DFT results

With r²SCAN, we obtain for trigonal Mo$_{2}$Zn (space group P$\bar{3}$m1, no. 164) a ρ(300 K) of 11.4 μΩ·cm.
Calculations on tetragonal CaPd$_{2}$PAs (space group I4mm, no. 107) with r²SCAN yield a ρ(300 K) of 24.5 μΩ·cm.
Calculations on LuTe (space group P4/nmm) with r²SCAN (remark: doubtful) yield a ρ(300 K) of 97.8 μΩ·cm.
Calculations on orthorhombic TaNbNi (space group Fmmm, no. 69) with r²SCAN yield a ρ(300 K) of 51.9 μΩ·cm.
With GGA-PBEsol, we obtain for orthorhombic Ti$_{3}$InN (space group Cmmm, no. 65) a ρ(300 K) of 71.8 μΩ·cm.
With r²SCAN, we obtain for WMoCuAl9 (space group P312) (remark: doubtful) a ρ(300 K) of 223.7 μΩ·cm.
With GGA-PBEsol, we obtain for fcc Ir (space group Fm-3m) (+1.6% uniaxial strain along [110], other dimensions held) a ρ(300 K) of 4.7 μΩ·cm. Experimentally, unstrained Ir (Fm-3m) has a resistivity of 4.71 μΩ cm (wrought metal).
Calculations on rhombohedral Sr$_{2}$RhGa (space group R3m, no. 160) with GGA-PBEsol yield a ρ(300 K) of 25.5 μΩ·cm.
Calculations on tetragonal TiTaC (space group I4$_{1}$md, no. 109) with GGA-PBEsol yield a ρ(300 K) of 28.2 μΩ·cm.
With GGA-PBEsol, we obtain for MAX-phase Ti$_{2}$AlN (+3.38% shear deformation between [0001] and [11$\bar{2}$0]) a ρ(300 K) of 18.9 μΩ·cm. When unstrained Ti2AlN (P63/mmc) is measured, the resistivity is 25 μΩ cm (300 K, residual resistivity ratio 8.6).
With r²SCAN, we obtain for tetragonal NbPt$_{3}$ (space group P4/mmm, no. 123) (lattice fixed to that of MoPt$_{3}$) a ρ(300 K) of 10.0 μΩ·cm.
Calculations on rhombohedral Hf$_{2}$InS (space group R3m, no. 160) (lattice fixed to that of Ti$_{2}$InS) with r²SCAN yield a ρ(300 K) of 31.3 μΩ·cm.
With r²SCAN, we obtain for trigonal HfZrInN (space group P$\bar{3}$m1, no. 164) a ρ(300 K) of 29.6 μΩ·cm.
Calculations on NbWSbP (space group Imm2) (on the lattice of NbWAsP) with GGA-PBEsol yield a ρ(300 K) of 19.1 μΩ·cm.
With GGA-PBEsol, we obtain for tetragonal TaTi$_{2}$Mo$_{5}$ (space group I4/mmm, no. 139) a ρ(300 K) of 9.7 μΩ·cm.
Calculations on cubic W$_{6}$AlSi (space group Pm$\bar{3}$, no. 200) with r²SCAN yield a ρ(300 K) of 19.8 μΩ·cm.